Simulation summary

GeNiPdSi (Pm) by PBEsol -> mean distance from the Pd site to its 10 nearest neighbours 2.612 Å
Ge3Pd4Si (Pm) by PBE -> mean distance from the Pd site to its 10 nearest neighbours 2.750 Å
GeNiPd3Si3 (Pm) by r2SCAN -> mean distance from the Pd site to its 10 nearest neighbours 2.661 Å